Simulation summary

Calculations on NpSe3 (P21/m, No. 11) with r²SCAN+rVV10 yield a stiffness matrix element C11 of 80.0 GPa, a stiffness matrix element C12 of 17.4 GPa, a stiffness matrix element C13 of 13.4 GPa, a stiffness matrix element C22 of 84.2 GPa, a stiffness matrix element C23 of 21.7 GPa and a stiffness matrix element C33 of 37.6 GPa.

With r2SCAN meta-GGA, we obtain for Y5Ir2In (I4/mcm, No. 140) a stiffness matrix element C11 of 96.7 GPa, a stiffness matrix element C12 of 64.1 GPa, a stiffness matrix element C13 of 48.8 GPa, a stiffness matrix element C33 of 80.2 GPa, a stiffness matrix element C44 of 29.8 GPa and a stiffness matrix element C66 of 28.5 GPa.

With r2SCAN meta-GGA, we obtain for SrCa3Pt2 (Pmc21) a stiffness matrix element C44 of 15.1 GPa, a stiffness matrix element C55 of 27.3 GPa and a stiffness matrix element C66 of 21.1 GPa.

With r2SCAN meta-GGA, we obtain for Fe6CN2 (C2/m) a stiffness matrix element C11 of 283 GPa, a stiffness matrix element C12 of 105 GPa, a stiffness matrix element C13 of 108 GPa, a stiffness matrix element C22 of 274 GPa, a stiffness matrix element C23 of 101 GPa and a stiffness matrix element C33 of 277 GPa.

Calculations on Y6Zn5Ge (Cmmm) with r2SCAN meta-GGA yield a stiffness matrix element C11 of 124 GPa, a stiffness matrix element C12 of 33.1 GPa, a stiffness matrix element C13 of 52.7 GPa, a stiffness matrix element C22 of 120 GPa, a stiffness matrix element C23 of 45.5 GPa and a stiffness matrix element C33 of 107 GPa.

Calculations on Ba3Sn2VO9 (C2/m, No. 12) with r²SCAN+U yield a stiffness matrix element C46 of 4.0 GPa.

With r2SCAN meta-GGA, we obtain for YScAu2Ge2 (P3m1, No. 156) a stiffness matrix element C11 of 193 GPa, a stiffness matrix element C12 of 107 GPa, a stiffness matrix element C13 of 62.2 GPa, a stiffness matrix element C33 of 141 GPa, a stiffness matrix element C44 of 58.0 GPa and a stiffness matrix element C14 of 2.3 GPa.

Calculations on Ga5P3Te2S (Pmm2, No. 25) with r2SCAN meta-GGA yield a stiffness matrix element C11 of 124 GPa, a stiffness matrix element C12 of 15.8 GPa, a stiffness matrix element C13 of 37.6 GPa, a stiffness matrix element C22 of 143 GPa, a stiffness matrix element C23 of 39.2 GPa and a stiffness matrix element C33 of 89.3 GPa.

Calculations on BaSc2Si3O10 (P21/m, No. 11) with r2SCAN meta-GGA yield a stiffness matrix element C44 of 47.3 GPa, a stiffness matrix element C55 of 68.3 GPa, a stiffness matrix element C66 of 63.7 GPa, a stiffness matrix element C15 of -27.2 GPa, a stiffness matrix element C25 of 3.7 GPa and a stiffness matrix element C35 of -24.4 GPa.

Calculations on La3Pd4Cu2 (C2/m, No. 12) with r2SCAN meta-GGA yield a stiffness matrix element C44 of 15.9 GPa, a stiffness matrix element C55 of 27.4 GPa, a stiffness matrix element C66 of 16.2 GPa, a stiffness matrix element C15 of -10.7 GPa, a stiffness matrix element C25 of -24.9 GPa and a stiffness matrix element C35 of -10.3 GPa.

Calculations on antiperovskite Y3SnC with r2SCAN meta-GGA yield a stiffness matrix element C11 of 189 GPa, a stiffness matrix element C12 of 35.7 GPa and a stiffness matrix element C44 of 62.2 GPa.

With r2SCAN meta-GGA, we obtain for La2MnNi3Ge4 (P-4m2, No. 115) a stiffness matrix element C11 of 188 GPa, a stiffness matrix element C12 of 51.4 GPa, a stiffness matrix element C13 of 83.1 GPa, a stiffness matrix element C33 of 160 GPa, a stiffness matrix element C44 of 70.4 GPa and a stiffness matrix element C66 of 41.7 GPa.

Calculations on Mo2MnB2 (P4/mbm, No. 127) with r2SCAN meta-GGA yield a stiffness matrix element C11 of 478 GPa, a stiffness matrix element C12 of 160 GPa, a stiffness matrix element C13 of 177 GPa, a stiffness matrix element C33 of 504 GPa, a stiffness matrix element C44 of 232 GPa and a stiffness matrix element C66 of 191 GPa.

Calculations on SrPtCuAl5 (Imm2, No. 44) with r2SCAN meta-GGA yield a stiffness matrix element C11 of 160 GPa, a stiffness matrix element C12 of 60.6 GPa, a stiffness matrix element C13 of 36.8 GPa, a stiffness matrix element C22 of 175 GPa, a stiffness matrix element C23 of 52.6 GPa and a stiffness matrix element C33 of 157 GPa.

With r2SCAN meta-GGA, we obtain for BaSrInNbO6 (F-43m, No. 216) a stiffness matrix element C11 of 285 GPa, a stiffness matrix element C12 of 95.2 GPa and a stiffness matrix element C44 of 74.9 GPa.

Calculations on La3Rh2Zn4 (C2/m, No. 12) with r2SCAN meta-GGA yield a stiffness matrix element C44 of 14.7 GPa, a stiffness matrix element C55 of 21.1 GPa, a stiffness matrix element C66 of 17.5 GPa, a stiffness matrix element C15 of -8.6 GPa, a stiffness matrix element C25 of -13.1 GPa and a stiffness matrix element C35 of -6.4 GPa.